Computed values

Task: estimate the DFT (PBEsol) result for H segregated at the fcc Al Σ5 (310)[001] symmetric tilt GB (0.99 solutes per nm² of boundary) (remark: the same calculation in r2SCAN missed its lab check).
Answer: strongest-binding-site segregation energy, relative to the most stable site in bulk Al (negative if bound) -0.27 eV